- Co7Pt (Fm-3m), Cu_Pt center, 1 in every 4 substituted: PBEsol+DMFT maximum dynamically screened moment of a d shell in the paramagnetic state 1.014 Bohr magnetons, highest instantaneous on-site magnetic moment of the d electrons 1.702 Bohr magnetons